Calculated properties

When the initial uptake of tricarbonyl(trimethylenemethane)ruthenium after the inhibitor bis(dimethylamino)dimethylsilane (100 Pa; a layer with a one-molecule gap in each cell wherever it stays) on clean Ru(0001) vs. amorphous Ta₂O₅ with 4.7 OH/nm² (10 Pa precursor partial pressure) is calculated with transition-state theory on r2SCAN+rVV10 (no better than guessing on published processes) (remark: this method missed its lab check on sticking probabilities; first steps on ideal surfaces, not a film's selectivity; one patch of a glass that a learned potential made; the limits are for a further step that takes 1 s or no time; the slab has a lower form; this approach missed its lab check on selectivity; uptake on Ru(0001) may be too high), the lower bound on the orders of magnitude by which uptake is faster on Ru(0001) than on Ta₂O₅ at 150 °C is 12.7 and the upper limit of the common logarithm of the uptake rate on Ru(0001) divided by that on Ta₂O₅, 150 °C is 14.9.